- CdAlRhS4 (P4122): DFT-r2SCAN minimum rhodium–sulfur bond distance d_min 2.39 Å, minimum aluminum–sulfur bond distance d_min 2.42 Å, minimum cadmium–sulfur bond distance d_min 2.49 Å